Calculated properties

An O atom (bonded to 2 Ga and 1 Zn; 2.98 Å from the defect) at an O vacancy holding one H (charge +1; as H on metal; the missing O was bonded to 3 Ga; nearest metals Ga at 1.8 Å, Ga at 2.3 Å, Ga at 3.1 Å, Zn at 3.1 Å and Ga at 3.5 Å) in amorphous Ga-Zn oxide (Ga:Zn = 5:1) was studied in DFT-r2SCAN (remark: such values missed their lab check; a learned potential made the glass), where its C_Q(¹⁷O) equals 5.90 MHz and its quadrupole asymmetry parameter η equals 0.38.
An O atom (bonded to 4 In at 2.17 to 2.24 Å) in amorphous In-Zn oxide (In:Zn = 5:1) (defect-free, quenched sample 3) was studied in DFT-r2SCAN (remark: such values missed their lab check; a learned potential made the glass), where its C_Q(¹⁷O) equals 1.62 MHz and its quadrupole asymmetry parameter η equals 0.76.
An O atom (bonded to 4 Zn; 2.68 Å from the defect) at an O vacancy holding one H (charge -1; as H on metal; the missing O was bonded to 1 Ga and 3 Zn; nearest metals Zn at 1.3 Å, Ga at 1.7 Å, Zn at 2.0 Å, Zn at 2.1 Å and Zn at 3.2 Å) in amorphous oxide of Ga and Zn in the atomic ratio 1:2 was studied in DFT-r2SCAN (remark: such values missed their lab check; a learned potential made the glass; it may ionize in a larger cell; metals trap two of the electrons, and in HSE06 such forms are almost never as stable as charge +1), where its C_Q(¹⁷O) equals 3.26 MHz and its quadrupole asymmetry parameter η equals 0.69.
Within HSE06 on r²SCAN geometries, an O atom (bonded to 3 In and 1 Zn at 1.87 to 2.23 Å) in amorphous indium gallium zinc oxide with an atomic ratio of In:Ga:Zn = 2:1:3 (melt-quench model no. 5, without defects) (remark: such values missed their lab check; a learned potential made the glass) is found to have a C_Q(¹⁷O) of 2.34 MHz.
An O atom (bonded to 4 In; 3.47 Å from the defect) at interstitial H (charge -1; as a hydroxyl; nearest metals In at 2.6 Å, In at 2.6 Å, In at 2.9 Å, In at 3.2 Å and In at 3.5 Å) in amorphous oxide of In and Ga in the atomic ratio 3:1 was studied in HSE06 on r²SCAN geometries (remark: such values missed their lab check; a learned potential made the glass; metals trap two of the electrons, and in HSE06 such forms are almost never as stable as charge +1), where its C_Q(¹⁷O) equals -2.37 MHz.
Within HSE06 on r²SCAN geometries, an O atom (bonded to 1 In, 1 Ga and 1 Zn; 3.61 Å from the defect) at interstitial H (charge +1; as a hydroxyl; nearest metals In at 2.5 Å, In at 2.6 Å, Zn at 2.6 Å, In at 2.7 Å and Zn at 2.7 Å) in amorphous In-Ga-Zn oxide (In:Ga:Zn = 5:1:3) (remark: such values missed their lab check; a learned potential made the glass) is found to have a C_Q(¹⁷O) of 5.58 MHz.
An O atom (bonded to 2 Ga and 1 Zn; 3.09 Å from the defect) at interstitial H (charge -1; as a hydroxyl; nearest metals Zn at 2.5 Å, Zn at 2.5 Å, Ga at 2.6 Å, Ga at 2.6 Å and Ga at 2.9 Å) in amorphous In-Ga-Zn oxide (In:Ga:Zn = 1:2:1) was studied in HSE06 on r²SCAN geometries (remark: such values missed their lab check; a learned potential made the glass; metals trap two of the electrons, and in HSE06 such forms are almost never as stable as charge +1; includes a lasting rearrangement of the glass), where its C_Q(¹⁷O) equals 6.30 MHz.
An O atom (bonded to 1 In, 1 Ga and 2 Zn at 1.85 to 2.18 Å) in amorphous indium gallium zinc oxide with an atomic ratio of In:Ga:Zn = 2:1:1 (melt-quench model no. 8, without defects) was studied in DFT-r2SCAN (remark: such values missed their lab check; a learned potential made the glass; the sign means little, as η is near 1), where its C_Q(¹⁷O) equals 3.88 MHz and its quadrupole asymmetry parameter η equals 0.98.
An O atom (bonded to 1 In and 2 Ga; 3.56 Å from the defect) at an O vacancy holding one H (charge +1; as H on metal; the missing O was bonded to 1 In and 2 Ga; nearest metals Ga at 1.8 Å, In at 2.2 Å, Ga at 2.5 Å, Ga at 3.4 Å and Ga at 3.8 Å) in amorphous In-Ga-Zn oxide (In:Ga:Zn = 2:3:1) was studied in HSE06 on r²SCAN geometries (remark: such values missed their lab check; a learned potential made the glass), where its C_Q(¹⁷O) equals 5.11 MHz.
Within HSE06 on r²SCAN geometries, an O atom (bonded to 2 Ga and 1 Zn; 2.66 Å from the defect) at an O vacancy with one H 2.2 Å away (charge -1; as H on metal; the missing O was bonded to 2 In and 1 Zn; the metals nearest to the vacant site are Zn at 1.7 Å, In at 2.0 Å, In at 2.4 Å, Zn at 2.9 Å and Ga at 3.5 Å) in amorphous In-Ga-Zn oxide (In:Ga:Zn = 2:1:2) (remark: such values missed their lab check; a learned potential made the glass; metals trap two of the electrons, and in HSE06 such forms are almost never as stable as charge +1) is found to have a C_Q(¹⁷O) of 6.13 MHz.
Within DFT-r2SCAN, an O atom (bonded to 4 Zn; 3.79 Å from the defect) at interstitial H (charge -1; as a hydroxyl; nearest metals Zn at 2.4 Å, Zn at 2.5 Å, Zn at 2.7 Å, Zn at 2.8 Å and In at 2.8 Å) in amorphous In-Zn oxide (In:Zn = 1:5) (remark: such values missed their lab check; a learned potential made the glass; it may ionize in a larger cell; metals trap two of the electrons, and in HSE06 such forms are almost never as stable as charge +1; includes a lasting rearrangement of the glass) is found to have a C_Q(¹⁷O) of 1.35 MHz and a quadrupole asymmetry parameter η of 0.65.
An O atom (bonded to 1 Ga and 3 Zn; to 1 Ga and 2 Zn without the defect; 3.57 Å from the defect) at an O vacancy with one H 4.1 Å away (charge +1; as H on metal; the missing O was bonded to 2 Ga and 1 Zn; the metals nearest to the vacant site are Zn at 2.0 Å, Ga at 2.5 Å, Ga at 3.3 Å, In at 3.6 Å and In at 3.7 Å) in low-density non-crystalline InGaZnO₄ (mass density 4.75 g/cm³) was studied in DFT-r2SCAN (remark: such values missed their lab check; a learned potential made the glass; includes a lasting rearrangement of the glass; the sign means little, as η is near 1), where its C_Q(¹⁷O) equals 3.73 MHz and its quadrupole asymmetry parameter η equals 0.98.
An O atom (bonded to 2 In and 2 Zn; 3.51 Å from the defect) at an O vacancy holding one H (charge -1; as H on metal; the missing O was bonded to 3 In and 1 Zn; nearest metals In at 1.9 Å, In at 2.1 Å, In at 2.6 Å, Zn at 2.7 Å and In at 2.9 Å) in amorphous oxide of In and Zn in the atomic ratio 2:1 was studied in LAK on r²SCAN geometries (remark: such values missed their lab check; a learned potential made the glass; it may ionize in a larger cell; metals trap two of the electrons, and in HSE06 such forms are almost never as stable as charge +1; the sign means little, as η is near 1), where its C_Q(¹⁷O) equals 2.13 MHz.
An O atom (bonded to 2 In and 2 Zn; 3.30 Å from the defect) at interstitial H (charge +1; as a hydroxyl; nearest metals Zn at 2.4 Å, Ga at 2.6 Å, Zn at 2.6 Å, Zn at 2.7 Å and In at 2.8 Å) in amorphous indium gallium zinc oxide with an atomic ratio of In:Ga:Zn = 5:1:6 was studied in DFT-r2SCAN (remark: such values missed their lab check; a learned potential made the glass), where its C_Q(¹⁷O) equals 1.39 MHz and its quadrupole asymmetry parameter η equals 0.33.
Within HSE06 on r²SCAN geometries, an O atom (bonded to 3 Ga at 1.85 to 2.06 Å) in amorphous indium gallium zinc oxide with an atomic ratio of In:Ga:Zn = 1:4:1 (melt-quench model no. 7, without defects) (remark: such values missed their lab check; a learned potential made the glass) is found to have a C_Q(¹⁷O) of 5.33 MHz.
Within DFT-r2SCAN, an O atom (bonded to 1 In and 4 Zn; 2.83 Å from the defect) at an O vacancy holding one H (charge -1; as H on metal; the missing O was bonded to 2 In and 2 Zn; nearest metals Zn at 1.9 Å, In at 2.1 Å, In at 2.3 Å, Zn at 2.7 Å and Zn at 3.2 Å) in amorphous oxide of In and Zn in the atomic ratio 1:2 (remark: such values missed their lab check; a learned potential made the glass; it may ionize in a larger cell; metals trap two of the electrons, and in HSE06 such forms are almost never as stable as charge +1) is found to have a C_Q(¹⁷O) of 1.12 MHz and a quadrupole asymmetry parameter η of 0.72.
Within LAK on r²SCAN geometries, an O atom (bonded to 3 In and 1 Zn; 2.60 Å from the defect) at an O vacancy with one H 3.6 Å away (charge -1; as H on metal; the missing O was bonded to 2 In, 1 Ga and 1 Zn; the metals nearest to the vacant site are Zn at 1.8 Å, In at 1.8 Å, Zn at 2.5 Å, In at 2.7 Å and In at 3.5 Å) in amorphous indium gallium zinc oxide with an atomic ratio of In:Ga:Zn = 4:1:1 (remark: such values missed their lab check; a learned potential made the glass; it may ionize in a larger cell; metals trap two of the electrons, and in HSE06 such forms are almost never as stable as charge +1) is found to have a C_Q(¹⁷O) of -3.04 MHz.
Within HSE06 on r²SCAN geometries, an O atom (bonded to 2 In and 2 Ga; 2.89 Å from the defect) at an O vacancy (charge +2; the missing O was bonded to 1 In and 3 Ga; nearest metals Ga at 1.8 Å, Ga at 2.3 Å, In at 2.8 Å, Ga at 3.2 Å and Ga at 3.5 Å) in amorphous In-Ga oxide (In:Ga = 1:2) (remark: such values missed their lab check; a learned potential made the glass) is found to have a C_Q(¹⁷O) of 3.37 MHz.
Within HSE06 on r²SCAN geometries, an O atom (bonded to 1 Ga and 2 Zn; 3.28 Å from the defect) at interstitial H (charge -1; as a hydroxyl; nearest metals Zn at 2.5 Å, Ga at 2.5 Å, Zn at 2.5 Å, Ga at 2.6 Å and Ga at 3.0 Å) in amorphous oxide of Ga and Zn in the atomic ratio 1:1 (remark: such values missed their lab check; a learned potential made the glass; metals trap two of the electrons; includes a lasting rearrangement of the glass) is found to have a C_Q(¹⁷O) of 5.25 MHz.
Within DFT-r2SCAN, an O atom (bonded to 3 Ga; 3.01 Å from the defect) at an O vacancy (charge 0; the missing O was bonded to 2 Ga and 1 Zn; nearest metals Ga at 1.5 Å, Ga at 1.6 Å, Zn at 1.6 Å, Zn at 3.7 Å and Ga at 3.8 Å) in amorphous Ga-Zn oxide (Ga:Zn = 2:1) (remark: such values missed their lab check; a learned potential made the glass) is found to have a C_Q(¹⁷O) of 4.54 MHz and a quadrupole asymmetry parameter η of 0.78.
Within HSE06 on r²SCAN geometries, an O atom (bonded to 2 In and 1 Zn; to 3 In and 1 Zn without the defect; 3.99 Å from the defect) at an O vacancy (charge +2; the missing O was bonded to 3 In and 1 Zn; nearest metals Zn at 1.8 Å, In at 2.5 Å, In at 2.7 Å, In at 2.7 Å and Zn at 3.0 Å) in amorphous oxide of In and Zn in the atomic ratio 1:1 (remark: such values missed their lab check; a learned potential made the glass; includes a lasting rearrangement of the glass) is found to have a C_Q(¹⁷O) of 5.44 MHz.
An O atom (bonded to 2 In and 1 Ga; 2.76 Å from the defect) at interstitial H (charge -1; as a hydroxyl; nearest metals Ga at 2.3 Å, Ga at 2.6 Å, In at 2.6 Å, Ga at 2.7 Å and In at 2.7 Å) in amorphous oxide of In and Ga in the atomic ratio 1:1 was studied in LAK on r²SCAN geometries (remark: such values missed their lab check; a learned potential made the glass; metals trap two of the electrons, and in HSE06 such forms are almost never as stable as charge +1; includes a lasting rearrangement of the glass), where its C_Q(¹⁷O) equals 5.46 MHz.
An O atom (bonded to 1 In, 2 Ga and 1 Zn at 1.88 to 2.23 Å) in amorphous indium gallium zinc oxide with an atomic ratio of In:Ga:Zn = 1:3:6 (melt-quench model no. 6, without defects) was studied in HSE06 on r²SCAN geometries (remark: such values missed their lab check; a learned potential made the glass), where its C_Q(¹⁷O) equals -1.67 MHz.
Within DFT-r2SCAN, an O atom (bonded to 4 Zn; 3.64 Å from the defect) at an O vacancy (charge +2; the missing O was bonded to 1 Ga and 2 Zn; nearest metals Ga at 2.4 Å, Zn at 2.7 Å, Zn at 2.7 Å, Zn at 2.7 Å and Zn at 2.8 Å) in amorphous oxide of Ga and Zn in the atomic ratio 1:5 (remark: such values missed their lab check; a learned potential made the glass) is found to have a C_Q(¹⁷O) of -1.60 MHz and a quadrupole asymmetry parameter η of 0.78.